Simulation summary

HSE06 gives neutral interstitial In (In_i) in Zr2InS4 (P2/m, #10) (supercell of 28 atoms) a N(E) within ~0.4 eV of EF of 0.283 states/eV per atom.
r2SCAN predicts that Ru on the Nb site (Ru_Nb) in KNbO3 (P4mm, #99) (1/8 substitution) has a substitution energy E_sub of 7.01 eV.
HSE06 predicts that Pb on the Bi site (Pb_Bi) in SrBi2Al2O7 (R32, #155) (1/8 substitution) has a substitution energy E_sub of 1.72 eV.
PBEsol predicts that HfGeSe4 (I41/a, #88) has a volume of 22.2 Å^3/atom.
PBEsol predicts that a neutral Pt antisite on the Pd site (Pt_Pd) in Fe12PtPd3 (Im-3m, #229) (supercell of 32 atoms) has an average outward displacement of the defect's nearest neighbors of 0.002 Å and a maximum host-atom displacement of 0.003 Å.
LDA gives a (100)-oriented VO2 surface (I4/m, #87) (film 5.0 angstroms in thickness) a calculated VBM–CBM gap of 0.00 eV. When bulk VO2 (P21/c) is measured, the band gap is 0.7 eV (300 K).
PBEsol+DMFT gives CoPtZn2 (Fm-3m) a largest screened d-shell local moment in the paramagnetic phase of 0.428 μB, a largest instantaneous d-shell magnetic moment of 1.406 μB and an effective mass enhancement of 1.806.
PBEsol gives Al on the Si site (Al_Si) (site 7 of 10) in SnGeSi10 (Pmm2, #25) (1/20 substitution) a substitution energy E_sub of 0.75 eV.
HSE06+D3(BJ) gives O1-NiO2 a calculated largest spacing between adjacent energy levels near the Fermi level of 2.441 eV and a calculated energy separation between the highest filled and lowest empty states of 2.441 eV.
PBEsol+DMFT predicts that FeCo2NiSe6 (R3) has a largest screened d-shell local moment in the paramagnetic phase of 0.629 μB and a largest instantaneous d-shell magnetic moment of 1.817 μB.
PBEsol+D3 predicts that CsK2Au3C6 (C2/m, #12) (remark: doubtful: it includes the strain energy of another functional's geometry) has an E_form of 0.39 eV atom⁻¹.
r2SCAN gives BaAsF (Cmcm, #63) (remark: doubtful) a N(E) within ~0.2 eV of EF of 0.161 states/eV per atom.
r2SCAN+SOC predicts that Zn on the Ga site (Zn_Ga) in LaRu2Ga3 (P6/mmm, #191) (1/18 substitution) has a N(E) within ~0.4 eV of EF of 0.759 states/eV per atom.
PBEsol predicts that a neutral Zn vacancy (V_Zn) (site 3 of 3) in CaAg2Zn9 (C2/m, #12) (supercell of 36 atoms) (remark: doubtful: a label or description may not fit the structure that was computed) has a N(E) within ~0.4 eV of EF of 0.265 states/eV per atom.
rigid-ion Morse (force field) predicts that CaMg3Ti4O12 (Pm, #6) has a ΘD (elastic) of 770.9 K.
HSE06 gives CrMo2C2 (C2/m) a N(E) within ~0.4 eV of EF of 0.352 states/eV per atom, an electron spin polarization in an energy window around EF of -14.55 % and a maximum atom-resolved spin moment of 2.380 μB.